Simulation summary

When the (100) surface of Cs4RuO4 (space group I4/m) (12.8 Å film) is calculated with r2SCAN (remark: not the ground state), the electron affinity is 0.87 eV.

When substitutional molybdenum on the antimony site in Ba2DySbO6 (space group Fm-3m, #225) (1/4 substitution) is calculated with PBEsol, the spin polarisation near the Fermi level is -96.16 % and the net spin moment of the cell is 19 μB.

When substitutional indium on the gallium site in RuGa2 intermetallic (space group Fddd, #70) (1/32 substitution) is calculated with r2SCAN, the lattice constant a is 4.746 Å, the lattice constant b is 8.213 Å, the lattice constant c is 8.706 Å, the mean distance from the doped site to its 10 nearest neighbours is 2.741 Å and the change in volume per atom is 1.032 %.

We ran PBEsol on a (100) slab of Au3GaSn intermetallic (space group P21/m, #11) (t_film = 10.9 Å) and found that its work function is 4.54 eV.

When a neutral missing ruthenium atom in ruthenium nickel germanide (RuNiGe4) (space group Fmmm, #69) (24-atom supercell, referenced to the pure elements) is calculated with GAM (remark: doubtful: it includes the strain energy of another functional's geometry), the defect formation energy is 2.07 eV.

When Ti3SiO8 (space group P3m1, #156) is calculated with LAK (remark: doubtful: it includes the strain energy of another functional's geometry), the energy of formation is -3.18 eV per atom.

We ran OFR2 on Ti4Ag7Au intermetallic (space group I4mm, #107) and found that its density of states within about 0.4 eV of the Fermi level is 0.509 states/eV per atom.

We ran MS1 on Fe2NiPt intermetallic (space group P4/mmm, #123) and found that its calculated band gap is 0.00 eV.

We ran r2SCAN+rVV10 on Ni9Ga3BC2 (space group P-3m1, #164) and found that its density of states within about 0.4 eV of the Fermi level is 0.511 states/eV per atom.

When a neutral missing germanium atom in chromium nickel germanide (CrNiGe) (space group Cmcm, #63) (calculated in a cell of 24 atoms) is calculated with PBEsol, the density of states within about 0.4 eV of the Fermi level is 0.605 states/eV per atom, the net spin moment of the cell is 0.000 μB and the largest spin moment on one atom is 2.585 μB.

We ran N12 on titanium silver sulfide (Ti3Ag3S8) (space group R-3m, #166) and found that its energy of formation is -0.70 eV per atom.

When a (10-11) slab of Ni2Sn3 intermetallic (space group R-3c, #167) (t_film = 10.5 Å) is calculated with LDA, the work function is 4.40 eV.

When a neutral missing zirconium atom (site 5 of 5) in ScZr12Al3 intermetallic (space group P4/mmm, #123) (32-atom supercell, referenced to the pure elements) is calculated with PBEsol, the defect formation energy is 2.38 eV.

When a (110) slab of Ni8In intermetallic (space group I4/mmm, #139) (t_film = 10.7 Å) is calculated with r2SCAN, the net moment is 0.51 μB per atom.

We ran PBEsol on Ca3Zn4 intermetallic (space group Immm, #71) (remark: without LO-TO splitting) and found that its top optical phonon is 194 cm⁻¹.

When the (110) surface of Ba2LaAu (space group P4mm) (8.3 Å film) is calculated with HSE06 (remark: doubtful: it includes the strain energy of another functional's geometry), the surface energy is 0.40 J/m².

When a neutral xenon interstitial defect in Ti2AlSn intermetallic (space group P4/mmm, #123) (32-atom supercell, referenced to the pure elements) is calculated with r2SCAN+rVV10, the defect formation energy is 9.20 eV.

When CrAl7 intermetallic (space group Fm-3m, #225) is calculated with PBEsol+DMFT, the largest lasting moment of a d shell in the paramagnet is 3.047 μB and the largest instantaneous moment of a d shell is 3.400 μB.

We ran PBEsol on a neutral missing strontium atom (site 2 of 2) in strontium titanium cobalt oxide (Sr4TiCoO8) (space group Cmmm, #65) (28-atom supercell, referenced to the pure elements) and found that its defect formation energy is 7.74 eV.

We ran r2SCAN on a (101) slab of tantalum nickel phosphide (Ta4NiP) (space group P4/mcc, #124) (t_film = 5.7 Å) and found that its work function is 4.12 eV.

We ran LDA on Cu substituting for Sn in alpha-Sn (space group Fd-3m) (1 in 32) and found that its density of states within about 0.4 eV of the Fermi level is 0.263 states/eV per atom.

When the (11-20) surface of LiBaAlF6 (space group P312) (10.3 Å film) is calculated with r2SCAN, the ionization potential is 8.29 eV.

We ran PBEsol on a (101) film of TiBi2 (about 9 Å thick, with Sb for the outermost Bi) and found that its mean distance to the nearest neighbour is 2.806 Å, its height between the outermost atoms is 7.122 Å and its distance from a replaced site to the nearest atom of the rest of the film is 2.772 Å.

When HfZr5In8 intermetallic (space group Cmmm, #65) is calculated with PET-MAD-S 1.6 (machine-learned potential), the shear modulus (Hill average) is 46.24 GPa, the Young's modulus (Hill average) is 116.5 GPa, the highest zone-centre vibration of the computed cell is 215.1 cm⁻¹, the energy of mixing from Hf3In4 and Zr3In4 in the P4/mbm structure is 1.208 meV/atom, the Poisson's ratio (Hill average) is 0.260 and the longitudinal speed of sound in a polycrystal is 4.270 km/s.